Task: estimate the DFT (PBEsol) result for Bi2Ti3HfP2 (#156).
Answer: density of electronic states g(E) within roughly 0.2 eV on either side of the Fermi level 0.377 states/eV per atom, Hill-averaged shear modulus G_H 66.95 GPa, polycrystalline Young's modulus (Hill) 168.4 GPa, second-order elastic constant C11 178.5 GPa, second-order elastic constant C12 76.90 GPa and second-order elastic constant C13 87.29 GPa